DFT results

formula; method; remark; hopping barrier on the upper terrace [eV]; hopping barrier along the step's foot [eV]; barrier for descending the step by a hop, from its upper edge [eV]; Ehrlich-Schwoebel barrier by a hop (descent saddle less terrace saddle) [eV]; barrier for descending the step by exchange, from its upper edge [eV]; Ehrlich-Schwoebel barrier by exchange (descent saddle less terrace saddle) [eV]
Zr/Ir(111) (single adatom, B step, triangular microfacet); RPBE; the same calculation in r2SCAN+rVV10 missed its lab check on barriers; 0.341; 0.501; 0.734; 0.513; 0.690; 0.469